Calculated properties

CdPb6Se7 [I4/mmm] by GGA-PBEsol -> lowest zone-center optical phonon frequency (negative if imaginary) -46.18 1/cm